Calculated properties

When an O atom (bonded to 1 In and 2 Ga; 2.76 Å from the defect) at an O vacancy holding one H (charge -1; as H on metal; the missing O was bonded to 2 In and 1 Ga; nearest metals In at 1.8 Å, In at 2.2 Å, Ga at 2.9 Å, Ga at 3.2 Å and Ga at 3.2 Å) in a-InGaO (In:Ga = 2:1) is calculated with HSE06 on r2SCAN geometries (remark: such values missed their lab check; a learned potential made the glass; it may ionize in a larger cell; metals trap two of the electrons, and in HSE06 such forms are almost never as stable as charge +1), the ¹⁷O NMR quadrupolar coupling parameter C_Q is 5.22 MHz.

We ran r2SCAN+rVV10//rev-vdW-DF2 on AlBr* dissociation to Al* and Br* on the Mo(111) surface (remark: the same calculation in rev-vdW-DF2 missed its lab check) and found that its Ea from the adsorbed reactant is 0.11 eV and its apparent activation energy relative to the gas-phase reactant is -4.15 eV.

We ran ωB97M-V with measured sublimation enthalpies on the reaction Rh(acac)3(g) + 57/2 O3(g) → Rh(s) + 9 CO2(g) + 6 CO(g) + 57/2 O2(g) + 21/2 H2O(g) (acac: acetylacetonate) (remark: this method missed its lab check) and found that its ΔHr at 298 K is -111.28 eV.

When the dissociative (e,2e) reaction of gas-phase SbF₂ leading to neutral SbF and the F⁺ ion is calculated with B2GP-PLYP-D3(BJ)//ωB97X-D3(BJ) (remark: not checked against measurements), the thermodynamic threshold (T = 0 K) is 21.84 eV.

When germanium (Ge) (Fd-3m) (under (111)[11-2] shear, all other stress components relaxed) is calculated with r2SCAN meta-GGA, the volume strain εV under 1.4% applied shear strain is 0.0 %, the volume strain εV under 3.5% applied shear strain is 0.0 %, the volume strain εV under 7% applied shear strain is 0.0 %, the volume strain εV under 10.5% applied shear strain is 0.0 %, the volume strain εV under 14% applied shear strain is -0.1 % and the volume strain εV under 17.5% applied shear strain is -0.3 %.

When TS1 for Ge–Sn bond cleavage in GeF₃-SnH₃ (GeSn cluster model) by aqueous HF₂⁻ (3 further explicit waters, etchant at 1 mol/L, associative path; at this point: Ge-F forms and H transfer) is calculated with B3LYP-D4/C-PCM, the r(Ge–Sn_leaving) is 2.631 angstrom, the imag. freq. (abs. value) is 48 cm⁻¹, the forming Ge–F bond distance is 2.437 angstrom and the bond angle between the attacking and departing groups is 76 °.

We ran RPBE on Y on Ru's site in B2 RuAl (Pm-3m) (remark: not checked against measurements) and found that its isotropic elastic dipole (positive for lattice expansion) is 18.1 eV.

We ran r2SCAN on HSE06 geometries on interstitial O in ordered Hf₀.₅Zr₀.₅O₂ (Pc) (polar orthorhombic phase, Hf and Zr in alternate (001) planes, charge +1, spin 1/2, about C1 symmetry, nucleus: Hf with 7 O at 2.04 to 2.22 Å, 2.14 Å from the atom with the most spin) (remark: this charge is never the stable one) and found that its spin-up minus spin-down electron count in the atom's Voronoi cell is -0.003 electrons.

When migration of the H interstitial in palladium (Pd) (Fm-3m) (over-barrier hopping only, P_H₂ = 1 bar, extrapolated from the dilute limit, compound precipitation ignored) is calculated with RPBE + harmonic transition-state theory on rescaled r2SCAN geometries and vibrations (remark: the same calculation in r2SCAN missed its lab check on activation energies; run without spin, though r2SCAN would give the crystal moments), the base-10 logarithm of the permeability in atoms per meter per second at 400 °C is 18.1 and the base-10 logarithm of the permeability in atoms per meter per second at 800 °C is 18.6.

We ran r2SCAN meta-GGA on an interstitial C atom in sapphire (alumina) (net spin moment: 0 μB for charge +2, 1 μB for charge +1, metastable defect configuration for charge +2) (remark: the same atoms are lower as another defect; one charge is never the lowest (negative U); such values missed their lab check) and found that its E_rel (q = +2, from the q = +1 geometry) is 1.77 eV, its Huang–Rhys factor S for relaxation in charge state +2 from the geometry of charge state +1 is 24, its ħΩ (charge +2, +2/+1 configuration coordinate) is 69 meV, its ħΩ (charge +1, +2/+1 configuration coordinate) is 58 meV and its FWHM at 0 K of the luminescence from hole capture by a centre of charge +1 is 0.59 eV.

When the reaction Si-C + H2 → Si-H + H-C of one molecule with one Si-C bond in OSG network (SiCOH) of composition Si₃₂C₁₆O₄₈H₃₂ whose bridging units are 25% CH₂ (for one representative 1.88 Å Si–C bond, attacked Si coordinated by 2 O and 2 C, leaving C by 2 H and 2 Si, at 107°, 108° and 118° to the breaking bond) is calculated with r2SCAN+rVV10 (remark: the glass is a bond-switching model), the ZPVE contribution to the reactant-complex energy (w.r.t. the infinitely separated molecule and glass) is 0.04 eV and the ZPE correction to the reaction energy (from the gas-phase molecule and pristine glass) is 0.29 eV.

We ran optB88-vdW//rev-vdW-DF2 on the (001) face of nickel monosilicide (NiSi) (Pnma) (outer planes as cut: Ni/Ni/Si/Si at depths of 0.0/0.7/1.3/2.2 Å, axes: 5.2 × 3.4 × 5.6 Å) (remark: not checked against measurements) and found that its E_surf (at mid-range chemical potentials) is 2.7 J m-2.